Simulation summary

amorphous InGaZnO4 with a low mass density of 5.53 g cm⁻³, O atom (bonded to 3 In and 1 Ga at 1.81 to 2.38 Å), quenched sample no. 3, free of defects
functional: r2SCAN with semicore states
remark: such values missed their lab check; a learned potential made the glass
C_Q(¹⁷O): -3.73 MHz